Compound & Space group & Theory & Remark & Formation enthalpy [eV atom⁻¹] & measured \\
\hline
Hf3Ru2Cu & P4/mmm & optB88-vdW & doubtful: it includes the strain energy of another functional's geometry & -0.58 & - \\
LaPd & Cmcm & AM05 & - & -0.75 & formation enthalpy = -150 kJ/mol (298 K, high temperature calorimetry) \\
YMgLaAg & F$\bar{4}$3m, no. 216 & PET-MAD-S 1.6 (machine-learned potential) & - & -0.18 & - \\
ordered Zn$_{0.5}$Cd$_{0.5}$I$_2$ & P222$_1$, no. 17 & DFT (PBEsol) & - & -0.76 & - \\
Pd4Al3 & Immm & r2SCAN meta-GGA & - & -0.74 & - \\
SrMg$_2$PtGe & I4mm, no. 107 & r2SCAN+SOC & - & -0.69 & - \\
ordered Hf$_{0.2}$Zr$_{0.8}$ & I4/m, no. 87 & r2SCAN+SOC & - & 0.06 & - \\
In7P3Bi2Sb2 & R3m & DFT (PBEsol) & - & -0.03 & - \\
ordered LiMgIn$_{0.5}$Ga$_{0.5}$O$_3$ & C2, no. 5 & LAK & doubtful: it includes the strain energy of another functional's geometry & -2.42 & - \\
CoAg7 & Fmmm & BEEF-vdW & - & 0.17 & - \\
Ba$_3$Sc$_2$ZrO$_9$ & P$\bar{3}$m1, no. 164 & HSE06 hybrid DFT & - & -2.97 & - \\
TiRu$_5$Si$_4$ & P4/mmm, no. 123 & DFT-LDA & doubtful: it includes the strain energy of another functional's geometry & -0.71 & - \\